Calculated properties

## Ga2Al2N2AsP (P2)
DFT-LDA results
remark: doubtful
electronic density of states near the Fermi level (within about 0.4 eV): 0.092 states/eV per atom

## WGeSi (I4mm), (100) surface, 4.9 Å film
GGA-PBE results
E_vac − EF: 4.8 eV

## InGaNAs (R3m), neutral Ga-on-In antisite, 28-atom cell
GGA-PBE results
electronic density of states near the Fermi level (within about 0.4 eV): 0.101 states/eV per atom

## InAlNSb (P3m1), (11-20) surface, 7.8 Å film
r²SCAN results
IP: 4.7 eV

## PtNiGeSi (P21/m), (010) surface, 3.6 Å film
GGA-PBEsol results
remark: doubtful: it includes the strain energy of another functional's geometry
surface energy: 1.3 J/m²

## rhenium boride (Re2B) (I4/mcm), (1 0 1) surface, film thickness 8.7 Å
WC results
electronic density of states near the Fermi level (within about 0.2 eV): 0.645 states/eV per atom

## GeBiSbTe4 (R3m), neutral interstitial Ge (Ge_{i}), cell size N_atoms = 28
r2SCAN+rVV10 results
largest displacement of a host atom: 0.357 Å

## Cd3SeTe2 (Imm2), (1 0 0) surface, film thickness 4.5 Å
HSE06@PBE results
computed lowest direct bandgap: 2.708 eV

## frohbergite (iron ditelluride), neutral vacant Fe site (VFe), 24-atom cell, Te-rich growth conditions
GGA-PBEsol results
defect formation energy: 0.7 eV

## titanium molybdenum nitride (TiMoN) (I4_1md), (1 1 0) surface, film thickness 7.4 Å
GGA-PBEsol results
E_vac − EF: 3.6 eV

## ordered Sn0.5Ge2.5N4 (R-3m), C on the N site (CN) (next to 4 Ge), 1 out of 16
r²SCAN results
computed width of the largest electronic gap close to EF: 0.796 eV
computed gap between the highest occupied and lowest unoccupied levels: 0.000 eV

## ordered Ge1.5Si1.5C (P3m1)
DFT-LDA results
electronic density of states near the Fermi level (within about 0.4 eV): 0.269 states/eV per atom

## GaB2N2As (Cm), (010) surface, 9.1 Å film
DFT-LDA results
remark: doubtful: the cells may differ in a second way, such as a distortion that only some of them made, so their differences needn't come from the stated change
surface energy: -0.1 J/m²

## LiCuPb (P63/mmc)
r²SCAN results
electronic density of states near the Fermi level (within about 0.2 eV): 0.271 states/eV per atom

## zinc-blende GaN (F-43m), (110) surface, 15.9 Å film
GGA-PBE results
remark: doubtful: it includes the strain energy of another functional's geometry
surface energy: 1.8 J/m²

## InGaAlSb3 (Imm2), neutral Sb-on-In antisite, under +2% of biaxial strain in the (100) plane ({100} on the underlying tetragonal axes), 30-atom cell, from the pure elements
GGA-PBEsol results
remark: doubtful
defect formation energy: 1.3 eV

## InGaSSe (R3m), sheet, 1 layer
PBE+D3(BJ) results
ΔEf: -0.5 eV atom⁻¹

## Hf3Zr2S9Se (Cm)
DFT-LDA results
directional harmonic mean hole mass ⟨1/mh*⟩⁻¹: 0.694 mₑ

## Pt3Sn intermetallic (Cmmm), Bi on the Sn site (BiSn), -1.5% biaxial strain in the (110) plane, 1/8 doping
GGA-PBEsol results
electronic density of states near the Fermi level (within about 0.4 eV): 0.368 states/eV per atom

## Si4CGe3 (R3m), neutral antisite C on the Si sublattice (CSi) (site 2 of 4), cell size N_atoms = 32
GGA-PBEsol results
average outward relaxation of the first-neighbor shell around the defect: -0.264 Å
largest displacement of a host atom: 0.292 Å

## ordered Hf0.5Ti0.5O2 (P2/c), (0 0 1) surface, film thickness 7.6 Å
GGA-PBEsol results
electron affinity: 3.7 eV

## Cu3TaSe3S (R3m)
rSCAN results
remark: doubtful: it includes the strain energy of another functional's geometry
mixing energy relative to Cu3TaS4 and Cu3TaSe4 in the P-43m structure: -2.480 meV atom⁻¹

## AlGa3O6 (Cm)
GGA-PBE results
average nearest-neighbor distance around Ga (CN = 4): 1.905 Å
average nearest-neighbor distance around Al (CN = 4): 1.916 Å

## titanium aluminium carbide 312 MAX phase
GGA-PBE results
electronic density of states near the Fermi level (within about 0.4 eV): 0.329 states/eV per atom

## zirconium tin carbide (ZrSn3C4) (P-43m)
PET-OMAD-S (machine-learned potential) results
shear modulus (VRH average): 56.37 GPa
VRH-averaged elastic modulus E: 147.9 GPa
highest Gamma-point phonon wavenumber of the calculated cell: 685.6 cm^-1
mixing energy relative to ZrC and SnC in the F-43m structure: 68.24 meV atom⁻¹

## MoSi2, (100) film, about 8 Å thick, with W for the outermost Mo
GGA-PBE results
E_vac − EF: 4.9 eV

## B2 PtAl (Pm-3m), (110) surface, 17.3 Å film
DFT-LDA results
E_vac − EF: 4.8 eV

## CuSn4 intermetallic (Ccce)
GGA-PBEsol results
ΔEf: 0.0 eV atom⁻¹

## ordered Ta0.5Nb0.5C (P4/mmm), (1 1 0) surface, film thickness 8.9 Å
r2SCAN+rVV10 results
E_vac − EF: 3.5 eV

## 1T-hafnium(IV) selenide, P on the Se site (PSe), 1 out of 18
PBE+D3(BJ) results
unit-cell parameter a: 3.707 Å
lattice constant c: 6.029 Å
average of the 3 shortest interatomic distances from the doping site: 2.525 Å
relative variation of the volume per atom: -1.979 %

## fcc Ir (Fm-3m), (001) surface, 21.1 Å film
GGA-PBEsol results
surface energy: 3.2 J/m²

## Ti3C2F (P-4m2), N on the C site (NC), 1 out of 8
GGA-PBEsol results
electronic density of states near the Fermi level (within about 0.4 eV): 0.711 states/eV per atom